Calculated properties

polar orthorhombic (Pca21) HfO2 with Lu on 6.25% of the cation sites and Ta on 6.25% of the cation sites, stress-free, one quasi-random Hf28Lu2Ta2O64 cell, single domain, axis 1 the long one and 3 along the polarization as counted from fluorite | r2SCAN+rVV10 (remark: not checked against measurements) | second-order elastic constant C11 401 GPa | second-order elastic constant C22 412 GPa | second-order elastic constant C33 399 GPa | second-order elastic constant C23 133 GPa | second-order elastic constant C13 118 GPa | second-order elastic constant C12 155 GPa
Cl-substituted bixbyite Y2O3(111) (initially bare, 6.2 O nm⁻² replaced, 2 Cl for each), reaction O(surface) + 2 HCl(g) → 2 Cl(surface) + H2O(g), 1.94 nm² cell | HSE06//r2SCAN+rVV10 (remark: not checked against measurements; a rebuilt layer, which a real surface needn't reach) | average reaction energy from zero to this coverage -1.97 eV | average reaction energy from 4.6 per nm² to this coverage -0.78 eV
first activated complex in the rupture of the Si-O bond of the SiO2 model cluster Si(OSiH3)2(OH)-OSiH3 by H2O in aqueous medium, 3 further explicit waters, in pure water, associative path; at this point: Si-O forms | ωB97M-V/SMD//B3LYP-D4 | Wiberg bond index (WBI) for the Si-O bond to the departing group 0.61 | IAO charge on the central Si atom 1.88 e | charge of the departing O atom in the intrinsic atomic orbital basis -1.02 e | Wiberg bond index of the forming Si–O bond 0.23
decomposition of adsorbed Al(CH3CH(CH2)CH3)I2 to adsorbed AlI2 and CH3CH(CH2)CH3 on aluminum-terminated Al3Ti(110) | rev-vdW-DF2 (remark: this method missed its lab check; an adsorbate has partly split) | activation energy (E_a) relative to the adsorbed reactant state 0.41 eV
Cl occupying the oxygen site in a-InGaZnO4, Fermi level at the conduction band minimum, against ½Cl2 and ½O2 | HISS (remark: a learned potential made the glass; not checked against measurements; some of its traps are shallow in r2SCAN, and may ionise in a larger cell) | SD of E_form over sites (charge state -1) 0.68 eV
interstitial Na in organosilicate glass (SiCOH), CH3/Si = 1/3, charge 0, mean over cells | r2SCAN+rVV10 on r2SCAN geometries (remark: not checked against measurements; the glass is a bond-switching model; charge or spin leaves the guest in some cells) | migration energy barrier to a distance of 10 Å, referenced to the lowest site 0.46 eV
reaction Ru(C2H5)Cp(CO)2* → RuCp(CO)2* + C2H5* on Ru(0001) | RPBE//rev-vdW-DF2 | activation energy (E_a) relative to the adsorbed reactant state 0.65 eV | apparent activation energy relative to the gas-phase reactant 0.31 eV
the gas-phase dissociative electron attachment e⁻ + Ta(O)H → TaH + O⁻ | PBE0-D3(BJ)//ωB97X-D3(BJ) (remark: not checked against measurements; includes a large, rough spin-orbit shift; a ground state's spin is unsure) | thermodynamic threshold (T = 0 K) 6.74 eV
the gas-phase reaction AlMe2Cl(PMe3) → AlMe2Cl + PMe3 | a collision-limit estimate on PBE0-D3(BJ) (remark: not checked against measurements) | log10(k∞,max/s⁻¹) at 200 °C 5.7 | log10(k∞,max/s⁻¹) at 300 °C 7.9 | log10(k∞,max/s⁻¹) at 400 °C 9.4
monoclinic HfO2 in P21/c, Li on Hf's site, in its lowest form at each charge | HSE06 (remark: not checked against measurements) | variation in defect formation energy with Fermi level at the top of the valence band, charge state -1, isotropic volume change of -1.5% 41 meV | variation in defect formation energy with Fermi level at the top of the valence band, charge state -1, isotropic volume change of +1.5% -7 meV | change in defect formation energy at -2% biaxial strain in the (001) plane for charge state -1, with the Fermi level at the VBM 10 meV | change in defect formation energy at +2% biaxial strain in the (001) plane for charge state -1, with the Fermi level at the VBM -119 meV | formation energy relative to the unstrained crystal at -1% strain under [100] uniaxial stress, charge -1, Fermi energy at the valence band edge 83 meV | formation energy relative to the unstrained crystal at +1% strain under [100] uniaxial stress, charge -1, Fermi energy at the valence band edge -82 meV
β-Si3N4, point defect Au_Si, in its lowest form at each charge | HSE06 (remark: the supercell may bias an open shell's anisotropy; not checked against measurements) | P_min (q = -2, E_F at VBM), lowest principal value of the elastic dipole tensor P_ij (P > 0 for expansion) 14.4 eV | middle eigenvalue of the elastic dipole tensor, charge state -2, E_F at the valence band maximum (positive for lattice expansion) 27.0 eV | elastic dipole tensor, max. principal value (q = -2, E_F at VBM, > 0 for expansion) 30.1 eV
Si(100)-(2×1), with one Cl on each dimer atom, N atom (in C2H6N; bonded to 2 C, and to Si of the surface; N-C 1.48 to 1.49 Å, N-surface Si 1.82 Å) of reacted Sn(NMe2)4 (split into C4H12Cl2N2Sn (with Cl2 from the slab, with no bond to the surface) and 2 × C2H6N (on Si)), coverage 0.85 per nm² | r2SCAN on r2SCAN+rVV10 geometries (remark: other products may be lower) | ground-state q_Bader(N) -1.48 e | Bader charge of N with the core hole (hole charge included) -1.31 e | Bader electron gain ΔN of the adsorbate in response to core ionization (overestimates the transferred charge) 0.28
gas-phase dissociative ionization e⁻ + SnMe3(OAc) → SnMe3⁺ + OAc + 2 e⁻ | r2SCAN-D4//ωB97X-D3(BJ) (remark: not checked against measurements) | thermodynamic threshold (T = 0 K) 10.17 eV
gaseous AlH(OH2), name: aquahydridoaluminium | CCSD(T)//ωB97X-D3(BJ) (remark: not checked against measurements; a structure keeps a stray imaginary mode) | vertical ionization potential 7.15 eV | adiabatic ionization energy 6.86 eV | electron affinity (adiabatic, anion in loosely held pieces) 0.22 eV
one Ga atom filling a single Pt vacancy 4.0 Å beneath the Si-terminated (011) facet of PtSi, axes b < a < c | rev-vdW-DF2 | signed vertical distance of Ga above the clean slab's top atoms -3.79 Å | Δr(Ga) relative to the lattice site 0.22 Å | minimum Ga–Si interatomic distance 2.53 Å | minimum Ga–Pt interatomic distance 2.68 Å | Ga Bader charge 0.41 e | maximum relaxation distance of any host atom 0.18 Å
zinc-blende phase of Al0.75Sc0.25N in which magnesium substitution for 12.5% of the cations is compensated by vacancies on 4.17% of the nitrogen sublattice, stress-free, one quasi-random Al30Sc12Mg6N46 cell | r2SCAN+rVV10 | effective coordination of N atoms 3.8 | mean interatomic distance from N to its bonded neighbors 1.942 Å